DFT results

We ran r2SCAN on Ag2HgSiTeS3 (Cm) and found that its powder d is 56.4 pm/V, its largest d with pump and harmonic polarised alike is 123 pm/V and its Miller ratio is 0.177 pm/V.